Calculated properties

| Compound | Symmetry | System | Method | Remark | Result |
|---|---|---|---|---|---|
| monoclinic Sc4OsCl4 | C2/c, no. 15 | - | r2SCAN meta-GGA | - | computed electronic band gap 0.86 eV |
| MgAuGa | P-62m | (30-32) surface | r2SCAN meta-GGA | - | surface formation energy 0.88 J/m^2 |
| triclinic Hg3CrO6 | P-1, no. 2 | - | r2SCAN+rVV10 | - | mean atomic volume 14.9 Å³/atom |
| cubic Pt3Bi2Se2 | I213, no. 199 | gap: HSE06 | Meep, on PBEsol | - | mask's best-focus shift between two pitches 7.7 nm; photomask dense-line image contrast 94.4 % |
| Mg3OsO6 | R-3 | (11-20) surface | r2SCAN meta-GGA | perhaps lowered by a distortion | surface formation energy 1.10 J/m^2 |
| tetragonal RhZn4 | I4/m, no. 87 | - | r2SCAN meta-GGA | - | D_calc 8.89 g cm⁻³; energy relative to the most stable decomposition products 40 meV/atom; energy of cohesion 2.55 eV/atom; density of states at the Fermi level 0.31 per eV per atom |
| orthorhombic Ba2ZnSi3 | Fmmm, no. 69 | - | r2SCAN, from the optical spectrum | - | plasma frequency of the conduction electrons 2.69 eV |
| Ca3Zr2O7 | Cmcm | - | r2SCAN meta-GGA | - | mean atomic volume 13.7 Å³/atom |
| cubic CsCu3S3 | Pm-3n, no. 223 | - | r2SCAN meta-GGA | - | bulk elastic modulus 70 GPa |
| tetragonal Li5Ba3Cd2 | P4/mbm, no. 127 | - | r2SCAN meta-GGA | - | modulus of rigidity (G) 8 GPa; Young's modulus 20 GPa |
| Ba2Ga | I4/mmm | - | r2SCAN meta-GGA | - | clean-limit London penetration depth (r2SCAN, with any spin-orbit correction) 67 nm; clean-limit coherence length (r2SCAN, with any SOC correction) 3598 nm; λep⟨(ħω)²⟩ 34 meV²; r2SCAN logarithmically averaged phonon energy ħω_log, with the spin-orbit coupling correction if any 7.5 meV |
| tetragonal AgCuZnGeTe4 | I-4, no. 82 | - | r2SCAN+rVV10 | - | modulus of rigidity (G) 20 GPa; Young's modulus 54 GPa |
| tetragonal Cd4BeSe5 | I-4, no. 82 | - | AMSET without the carriers' screening of phonons (r2SCAN's bands fitted to HSE06's, with spin-orbit coupling) | - | Fröhlich scattering fraction for holes in the impurity-free crystal at 600 K 96 %; ratio of the maximum p-type power factor along the best axis to the worst-axis power factor at the same carrier concentration (AMSET, 600 K) 1.0; doping-optimised p-type AMSET power factor along the most favourable axis at 600 K 8.8 μW/(cm K²); electrical conductivity σ computed with AMSET for 10¹⁹ cm⁻³ hole doping at 600 K 15 S/cm; μp from AMSET at 600 K and 10¹⁹ holes/cm³ 10 cm² V⁻¹ s⁻¹ |
| orthorhombic La3GaO6 | Cmc21, no. 36 | - | r2SCAN+rVV10 | - | static k value 16.6 |
| orthorhombic Sc2HfN3 | Immm, no. 71 | - | r2SCAN meta-GGA | - | modulus of rigidity (G) 184 GPa; Young's modulus 439 GPa |
| Sr2CdP2 | Cmc21 | - | r2SCAN+rVV10 | - | formation enthalpy -1.10 eV/atom |